When C49 TiSi2 (space group Cmcm) is calculated with DFT-PBEsol, the frequency of the lowest Γ-point optical mode (negative values denote imaginary frequencies) is 196.6 cm-1.
We ran PET-OMat-S (machine-learned potential) on tetragonal PdNi2Ga (space group No. 123) (-0.8% (110) biaxial strain) and found that its frequency of the lowest Γ-point optical mode (negative values denote imaginary frequencies) is 117.2 cm-1.
We ran rVV10 on monoclinic As4Se5 (space group No. 11) (pressurized to 6 GPa) and found that its frequency of the lowest Γ-point optical mode (negative values denote imaginary frequencies) is 13.37 cm-1.
We ran DFT (r2SCAN) on tetragonal TiPt5P (space group No. 123) (strained +0.75% in shear between [110] and [001]) and found that its frequency of the lowest Γ-point optical mode (negative values denote imaginary frequencies) is 69.22 cm-1.
We ran DFT (r2SCAN) on monoclinic InAl3P2Sb2 (space group No. 8) (strained +1.5% in shear between [010] and [001]) and found that its frequency of the lowest Γ-point optical mode (negative values denote imaginary frequencies) is 49.19 cm-1.
When orthorhombic BaV2O6 (space group No. 55) (at the lattice parameters of BaNb2O6) is calculated with DFT-PBEsol, the frequency of the lowest Γ-point optical mode (negative values denote imaginary frequencies) is -481.4 cm-1.
When Hf3TiC4 (space group I4/mmm) is calculated with DFT-PBEsol, the frequency of the lowest Γ-point optical mode (negative values denote imaginary frequencies) is 165.3 cm-1, the phonon contribution to the basal-plane electrical resistivity at room temperature is 17.59 uOhm cm, the c-axis electron-phonon resistivity at room temperature is 15.62 uOhm cm, the electron-phonon interaction constant lambda is 0.206 and the electron mean free path at room temperature is 18.47 nm.
We ran SevenNet-0 (machine-learned potential) on trigonal RbHgAlF6 (space group No. 149) and found that its frequency of the lowest Γ-point optical mode (negative values denote imaginary frequencies) is 42.27 cm-1.
We ran DFT (r2SCAN) on rhombohedral AgGePSe (space group No. 160) and found that its frequency of the lowest Γ-point optical mode (negative values denote imaginary frequencies) is 29.52 cm-1.
We ran SevenNet-0 (machine-learned potential) on trigonal GaAl5SbAs5 (space group No. 156) (-4.5% (0001) biaxial strain) and found that its frequency of the lowest Γ-point optical mode (negative values denote imaginary frequencies) is 34.20 cm-1.
When hexagonal TaNbC2 (space group No. 187) is calculated with MACE-MPA-0 (machine-learned potential), the frequency of the lowest Γ-point optical mode (negative values denote imaginary frequencies) is 135.6 cm-1.
When Ag3PdNi (space group P2/m) (at 4 GPa) is calculated with MACE-MPA-0 (machine-learned potential), the frequency of the lowest Γ-point optical mode (negative values denote imaginary frequencies) is -35.95 cm-1.
We ran DFT (LDA) on L12 Ni3Fe and found that its frequency of the lowest Γ-point optical mode (negative values denote imaginary frequencies) is 209.9 cm-1.
We ran SevenNet-l3i5 (machine-learned potential) on tetragonal Zr4CoPd (space group No. 123) and found that its frequency of the lowest Γ-point optical mode (negative values denote imaginary frequencies) is 35.59 cm-1.
We ran DFT (r2SCAN) on monoclinic Cu2HgGeTe2SSe (space group No. 8) (-2.4% axial strain in the [001] direction) and found that its frequency of the lowest Γ-point optical mode (negative values denote imaginary frequencies) is 24.87 cm-1.
When rhombohedral Pb3Sn2Se4Te (space group No. 160) is calculated with DFT (LDA), the frequency of the lowest Γ-point optical mode (negative values denote imaginary frequencies) is 17.67 cm-1.
We ran DFT-PBEsol on monoclinic K3MgCoBiO6 (space group No. 5) and found that its frequency of the lowest Γ-point optical mode (negative values denote imaginary frequencies) is 109.2 cm-1.
When tetragonal InYSn2 (space group No. 123) is calculated with vdW-DF, the frequency of the lowest Γ-point optical mode (negative values denote imaginary frequencies) is 52.98 cm-1.
When NiAg3In2 (space group P2/m) is calculated with hybrid DFT (HSE06), the frequency of the lowest Γ-point optical mode (negative values denote imaginary frequencies) is 55.95 cm-1.
We ran SevenNet-l3i5 (machine-learned potential) on rhombohedral Ga3Al2N2P3 (space group No. 160) and found that its frequency of the lowest Γ-point optical mode (negative values denote imaginary frequencies) is 49.69 cm-1.
We ran PET-OMAD-S (machine-learned potential) on tetragonal LiIn2SbTe2 (space group No. 119) and found that its frequency of the lowest Γ-point optical mode (negative values denote imaginary frequencies) is 37.70 cm-1.
When rhombohedral Cd4SSe3 (space group No. 160) is calculated with DFT (LDA), the frequency of the lowest Γ-point optical mode (negative values denote imaginary frequencies) is 27.83 cm-1.
When trigonal Zn6S3Se2Te (space group No. 156) is calculated with HSEsol+SOC, the frequency of the lowest Γ-point optical mode (negative values denote imaginary frequencies) is 32.68 cm-1.
When tetragonal Sn3Si7 (space group No. 119) (-1.5% biaxial strain in (001), no Poisson relaxation) is calculated with SevenNet-0 (machine-learned potential), the frequency of the lowest Γ-point optical mode (negative values denote imaginary frequencies) is 34.63 cm-1.